Within DFT-r2SCAN, Na3MoO4F (space group Pnma) is found to have an electron DOS effective mass of 13 m₀, an effective DOS N_c (T = 300 K) of 1.2e+21 cm⁻³, an energy separation to the next conduction band of 0.00 eV, an effective mass of holes of 5.4 m₀, a density-of-states mass m_d* for holes of 9.1 m₀ and a N_v at 300 K of 6.8e+20 cm⁻³.